Simulation summary

| Compound | Symmetry | Case | Theory | Remark | Result |
|---|---|---|---|---|---|
| TaAsO5 (100) surface | #85 | 10.0 Å thick film | HSE | - | computed smallest direct gap 4.172 eV |
| CsRbBr2F2 | #107 | - | LDA | doubtful: it includes the strain energy of another functional's geometry | formation energy -2.05 eV per atom |
| Cd2SeTe (010) surface | #26 | 7.7 Å thick film | r²SCAN | - | surface energy 0.25 J/m² |
| NbCoSi | P4/nmm | In substituting for Si, 1 in 8 | optB88-vdW | doubtful: it includes the strain energy of another functional's geometry | substitution energy 3.02 eV |
| Fe4CoNi7 | #2 | neutral Ni-site vacancy (V_Ni) (site 3 of 4), supercell of 24 atoms | PBEsol+DMFT | - | largest lasting moment of a d shell in the paramagnet 2.436 μB; largest instantaneous moment of a d shell 2.702 μB |
| LaCoSb2 (100) surface | #129 | 10.9 Å thick film | HISS | doubtful | work function 3.92 eV |
| TiPdSi | Pnma | - | r2SCAN+D3(BJ) | - | computed gap between filled and empty levels 0.000 eV |
| MgPdGa | - | film, in (10-10) orientation,, ~8 Å thick, indexed on the ordered crystal's axes, outermost Ga replaced by In | GGA-PBEsol | - | density of states within about 0.2 eV of the Fermi level 0.437 states/eV per atom |